First-principles data

| Compound | Space group | Case | Functional | Remark | Vacuum work function [eV] |
|---|---|---|---|---|---|
| intermetallic MnCo₃ | Pm-3m, #221 | (111) slab, 7.9-Å-thick slab | vdW-DF-C09 | doubtful | 5.09 |